Simulation summary

When monoclinic MnTe5 (P2/m) is calculated with MS1, the heat of formation is -0.1 eV atom⁻¹.
When monoclinic ZrSnBr8 (P2) is calculated with DFT-LDA (remark: doubtful: it includes the strain energy of another functional's geometry), the heat of formation is -1.3 eV atom⁻¹.
We ran r²SCAN+D3(BJ) on In3Ga2P2Sb3 (C2) and found that its heat of formation is -0.3 eV atom⁻¹.
We ran GGA-PBEsol on rhombohedral MgCd3S2Se2 (R-3m) and found that its heat of formation is -0.7 eV atom⁻¹.
When orthorhombic NbMo2Pt (Ama2) is calculated with HSE (remark: doubtful: it includes the strain energy of another functional's geometry), the heat of formation is -0.2 eV atom⁻¹.
When orthorhombic Cu2SiSe3 (Imm2) is calculated with r²SCAN-L (remark: doubtful: it includes the strain energy of another functional's geometry), the heat of formation is -0.3 eV atom⁻¹.
We ran MACE-MPA-0 (machine-learned potential) on orthorhombic HfTaW2Si2 (Fmm2) and found that its heat of formation is -0.4 eV atom⁻¹.
We ran SevenNet-l3i5 (machine-learned potential) on CsCuC2 (P4/mmm) and found that its heat of formation is 0.2 eV atom⁻¹.
We ran r²SCAN on trigonal Ga5In3As8 (P3m1) and found that its heat of formation is -0.4 eV atom⁻¹.
We ran PET-OMat-S (machine-learned potential) on ZrIrAuZn (I-4m2) and found that its heat of formation is -0.5 eV atom⁻¹.
When tetragonal Ti3RhMnCo (I4/mmm) is calculated with GGA-PBEsol, the heat of formation is -0.5 eV atom⁻¹.
When orthorhombic Al2NP (Pmc2_1) is calculated with GGA-PBEsol, the heat of formation is -0.9 eV atom⁻¹.
We ran HSE on Ti4AuSiN2 (P-6m2) and found that its heat of formation is -1.2 eV atom⁻¹.
We ran GGA-PBEsol on ScGa4AlN6 (P3m1) and found that its heat of formation is -0.9 eV atom⁻¹.
When orthorhombic SrPb2F6 (Immm) is calculated with SevenNet-0 (machine-learned potential), the heat of formation is -2.9 eV atom⁻¹.
When rhombohedral Sc2IrNi3 (R-3m) is calculated with AM05, the heat of formation is -0.6 eV atom⁻¹.
We ran BEEF-vdW on MgCd4Te2S3 (Cm) and found that its heat of formation is -0.7 eV atom⁻¹.
We ran TM on orthorhombic CaMgSe2 (Cmcm) and found that its heat of formation is -1.6 eV atom⁻¹.
We ran MACE-MPA-0 (machine-learned potential) on CaLa2ZrO6 (R-3) and found that its heat of formation is -3.5 eV atom⁻¹.
When tetragonal MgZr2Sn (P4/mmm) is calculated with r²SCAN, the heat of formation is -0.3 eV atom⁻¹.
When orthorhombic TiMo3Si2 (Fmm2) is calculated with vdW-DF3-opt1, the heat of formation is -0.4 eV atom⁻¹.
When In3Sn (Pm-3m) is calculated with PET-OMat-S (machine-learned potential), the heat of formation is 0.0 eV atom⁻¹.
When orthorhombic Cs2Li4Br3Cl3 (I222) is calculated with MS0, the heat of formation is -1.9 eV atom⁻¹.
When HgTe (P42/mnm) is calculated with PET-MAD-S 1.6 (machine-learned potential), the heat of formation is -0.2 eV atom⁻¹. In experiments on HgTe (F-43m), the formation enthalpy is -33.89 kJ/mol, or -0.1756 eV/atom.
When tetragonal ScAlGa (I4/mmm) is calculated with r²SCAN, the heat of formation is -0.6 eV atom⁻¹.
When ScYN2 (P-3m1) is calculated with DFT-LDA (remark: doubtful: it includes the strain energy of another functional's geometry), the heat of formation is -2.2 eV atom⁻¹.
When hexagonal Al2C (P6_3/mmc) is calculated with RPA@r²SCAN, the heat of formation is -0.2 eV atom⁻¹.
We ran r²SCAN on Ag3SeO4F (P-43m) and found that its heat of formation is -0.7 eV atom⁻¹.
We ran GAM on orthorhombic BaLuAgSe3 (Cmcm) and found that its heat of formation is -1.1 eV atom⁻¹.
We ran PET-MAD-S 1.6 (machine-learned potential) on rhombohedral Rb4CsH5 (R-3m) and found that its heat of formation is -0.2 eV atom⁻¹.
We ran RPA@r²SCAN on hexagonal Mn5Rh (P-62m) and found that its heat of formation is 0.0 eV atom⁻¹.
When CrB-type NiB is calculated with PET-OMat-S (machine-learned potential), the heat of formation is -0.2 eV atom⁻¹. When it is measured, the formation enthalpy is -46.4 kJ/mol (orthorhombic, 298 K).